First-principles data

Hf$_{3}$Zn$_{3}$N (Fd$\bar{3}$m, No. 227), dilute Mn solute / DFT (r2SCAN) (remark: it replaces Zn) / ΔH$_{sol}$ at saturation -0.05 eV / solute misfit volume 1.4 Å³ per solute atom / impurity magnetic moment 3.4 μ_B